Calculated properties

PBEsol run on (101) surface of α-cristobalite SiO₂ with 4.9 Q³ silanols/nm², band of the O-H stretch of OH bonded to Si (one mode per cell) at the reacting site after the step O-HfCl3* + glycol → O-HfCl2(OCH2CH2OH)* + HCl (earlier: HfCl4 binds at O-H and loses Cl as HCl), 1.6 nm² supercell (remark: not checked against measurements; another conformer than in r2SCAN+rVV10; the product may have lower forms; rough, from few k-points) finished: infrared intensity (per cell, summed over both in-plane directions) = 290 km/mol